ordered Sc0.125Al0.875N (space group No. 8), Pt_Al center, atomically ordered alloy, substitution at the 2a Wyckoff site, 4 neighbouring N atoms, average site–N distance 1.91 Å / r2SCAN / nearest-neighbor Pt-N distance (charge state -2) 2.08 angstrom / off-centre displacement of the Pt atom at charge -2 0.54 angstrom / nearest-neighbor Pt-N distance (charge state -3) 2.13 angstrom / off-centre displacement of the Pt atom at charge -3 0.60 angstrom